formula  symmetry  case  theory  remark  result  experimental value
rutile TiO2  P4_2/mnm  -  PBEsol  -  shear modulus (Hill average) 111.6 GPa; Young's modulus (Hill average) 287.6 GPa; energy relative to the P3121 structure -103.5 meV/atom; Poisson's ratio (Hill average) 0.288  shear modulus 115 GPa (rutile), Young's modulus 293 GPa (rutile), Poisson's ratio 0.28 (296 K, purity 99.6%, sample density 4.01 g/cm3)
Au4SnSiSb4  Amm2  -  MACE-MPA-0 (machine-learned potential)  doubtful: it relaxed to a cell whose proportions differ from the given one's by over 8%  shear modulus (Hill average) 8.30 GPa; Young's modulus (Hill average) 23.53 GPa  -
EuGeN2  P3m1  -  PET-OMat-S (machine-learned potential)  -  shear modulus (Hill average) 12.61 GPa; Young's modulus (Hill average) 35.99 GPa; elastic constant C11 98.40 GPa; elastic constant C12 57.31 GPa; elastic constant C13 82.66 GPa; elastic constant C33 150.4 GPa  -
Bi3Ba4KO  I4/mcm  with the lattice vectors of KBa4Sb3O  r²SCAN+D3(BJ)-ATM  -  shear modulus (Hill average) 19.65 GPa; Young's modulus (Hill average) 49.08 GPa; elastic constant C11 60.99 GPa; elastic constant C12 16.13 GPa; elastic constant C13 21.58 GPa  -
cubic perovskite SrNbO3  Pm-3m  -  SevenNet-l3i5 (machine-learned potential)  -  shear modulus (Hill average) 69.65 GPa; Young's modulus (Hill average) 183.8 GPa; elastic constant C11 333.2 GPa; elastic constant C12 87.46 GPa; elastic constant C44 46.71 GPa; Poisson's ratio (Hill average) 0.319  -
hexagonal WO3  P6/mmm  -  PET-OMAD-S (machine-learned potential)  -  shear modulus (Hill average) 111.2 GPa; Young's modulus (Hill average) 275.7 GPa; elastic constant C11 370.6 GPa; elastic constant C12 86.05 GPa; elastic constant C13 30.89 GPa; elastic constant C33 567.8 GPa  -
rutile-type ZrO2  P4_2/mnm  -  PBEsol  -  shear modulus (Hill average) 94.72 GPa; Young's modulus (Hill average) 247.1 GPa; elastic constant C11 254.5 GPa; elastic constant C12 183.1 GPa; elastic constant C13 150.0 GPa  ZrO2 (monoclinic, P21/c): shear modulus 96 GPa (polycrystal, 298 K); ZrO2 (phase not stated): Young's modulus 190 GPa (298 K)
GeSSe  P3m1  -  LDA  -  shear modulus (Hill average) 20.76 GPa; Young's modulus (Hill average) 53.77 GPa; elastic constant C11 128.4 GPa; elastic constant C12 62.10 GPa; elastic constant C13 19.06 GPa; elastic constant C33 35.73 GPa  -
wurtzstannite SnZnAg2S4  -  -  SevenNet-0 (machine-learned potential)  -  shear modulus (Hill average) 13.60 GPa; Young's modulus (Hill average) 37.41 GPa; Poisson's ratio (Hill average) 0.376; longitudinal speed of sound in a polycrystal 3.846 km/s; transverse speed of sound in a polycrystal 1.717 km/s; elastic Debye temperature 200.6 K  -
Mo3W4  Fmmm  -  EAM (force field)  -  shear modulus (Hill average) 142.7 GPa; Young's modulus (Hill average) 368.6 GPa; Poisson's ratio (Hill average) 0.291; longitudinal speed of sound in a polycrystal 5.626 km/s; transverse speed of sound in a polycrystal 3.052 km/s; elastic Debye temperature 403.7 K  -
Ni2PdCoGe4  Pm  -  MACE-MPA-0 (machine-learned potential)  -  shear modulus (Hill average) 53.78 GPa; Young's modulus (Hill average) 141.5 GPa; Poisson's ratio (Hill average) 0.315; longitudinal speed of sound in a polycrystal 4.892 km/s; transverse speed of sound in a polycrystal 2.541 km/s; elastic Debye temperature 348.9 K  -
TaSiC2  Pm  -  MACE-MPA-0 (machine-learned potential)  -  shear modulus (Hill average) 62.24 GPa; Young's modulus (Hill average) 166.4 GPa  -
NiAgPI  R3m  -  PET-OMat-S (machine-learned potential)  -  shear modulus (Hill average) 8.77 GPa; Young's modulus (Hill average) 25.10 GPa; elastic constant C11 75.34 GPa; elastic constant C12 44.11 GPa; elastic constant C13 46.79 GPa; elastic constant C33 131.5 GPa  -
Zr3Ge3N8  R3  -  PET-OMat-S (machine-learned potential)  -  shear modulus (Hill average) 52.96 GPa; Young's modulus (Hill average) 138.1 GPa; elastic constant C11 158.2 GPa; elastic constant C12 71.35 GPa; elastic constant C13 87.05 GPa; elastic constant C33 301.5 GPa  -
PbTiBa2O6  P4/mmm  -  MACE-MPA-0 (machine-learned potential)  -  shear modulus (Hill average) 69.29 GPa; Young's modulus (Hill average) 174.9 GPa; elastic constant C11 216.7 GPa; elastic constant C12 74.14 GPa; elastic constant C13 74.30 GPa; elastic constant C33 223.2 GPa  -
BeCd2Se3  P3m1  -  PET-OMAD-S (machine-learned potential)  -  shear modulus (Hill average) 18.54 GPa; Young's modulus (Hill average) 50.07 GPa; elastic constant C11 76.13 GPa; elastic constant C12 40.09 GPa; elastic constant C13 40.69 GPa; elastic constant C33 115.5 GPa  -